{"formula": "ZrO2", "sg": "P42/nmc", "case": "+3% uniaxial strain along [110], other dimensions held", "xc": "rigid-ion Morse (force field)", "remark": "doubtful", "elastic strain energy [meV per atom]": 19.76, "axial stress under uniaxial loading (tensile positive) [GPa]": 18.72}
{"formula": "monoclinic W2MoGe3Si3", "sg": "Cm", "case": "under biaxial strain of -0.75% in the (001) plane", "xc": "SevenNet-l3i5 (machine-learned potential)", "elastic strain energy [meV per atom]": 1.880, "mean in-plane stress (negative in compression) [GPa]": -2.780}
{"formula": "Sn5S3Se7", "sg": "P3m1", "case": "+3% biaxial strain in the (0001) plane", "xc": "rev-vdW-DF2", "elastic strain energy [meV per atom]": 14.57, "mean in-plane stress (negative in compression) [GPa]": 2.936}
{"formula": "trigonal GaAl2AsSb2", "sg": "P3m1", "case": "under biaxial strain of -2.25% in the (0001) plane", "xc": "GGA-PBEsol", "elastic strain energy [meV per atom]": 11.17, "mean in-plane stress (negative in compression) [GPa]": -3.072}
{"formula": "monoclinic Ti3PtSi4", "sg": "Pm", "case": "+2% biaxial strain parallel to (001), zero out-of-plane strain", "xc": "GGA-PBEsol", "remark": "doubtful", "elastic strain energy [meV per atom]": 12.40}
{"formula": "alpha-MgCl2", "sg": "R-3m", "case": "+1.2% biaxial strain in the (0001) plane", "xc": "PBE+D2", "elastic strain energy [meV per atom]": 1.650, "mean in-plane stress (negative in compression) [GPa]": 0.944}
{"formula": "trigonal Ge3Si3N8", "sg": "P31c", "case": "+3% biaxial strain parallel to (0001), zero out-of-plane strain", "xc": "MACE-MPA-0 (machine-learned potential)", "elastic strain energy [meV per atom]": 26.55, "mean in-plane stress (negative in compression) [GPa]": 11.38}
{"formula": "rhombohedral Pd6GeBi", "sg": "R-3m", "case": "under biaxial strain of +3% in the (0001) plane", "xc": "MACE-MPA-0 (machine-learned potential)", "elastic strain energy [meV per atom]": 18.13, "mean in-plane stress (negative in compression) [GPa]": 5.611}
{"formula": "In6AlSb7", "sg": "R3", "case": "-2.4% biaxial strain in the (0001) plane", "xc": "GGA-PBE", "elastic strain energy [meV per atom]": 10.97, "mean in-plane stress (negative in compression) [GPa]": -2.148}
{"formula": "WZ InP", "case": "+3% [0001] uniaxial strain", "xc": "revPBE", "elastic strain energy [meV per atom]": 7.686, "axial stress under uniaxial loading (tensile positive) [GPa]": 2.952}
{"formula": "HfZrTi2O8", "sg": "Pm", "case": "+1.6% biaxial strain in the (001) plane, other dimensions held", "xc": "GGA-PBE", "elastic strain energy [meV per atom]": 6.951, "mean in-plane stress (negative in compression) [GPa]": 3.840}
{"formula": "tetragonal MnFeCo3Ni3", "sg": "P4mm", "case": "+2.25% biaxial strain parallel to (001), zero out-of-plane strain", "xc": "SevenNet-l3i5 (machine-learned potential)", "elastic strain energy [meV per atom]": 8.813, "mean in-plane stress (negative in compression) [GPa]": 5.435}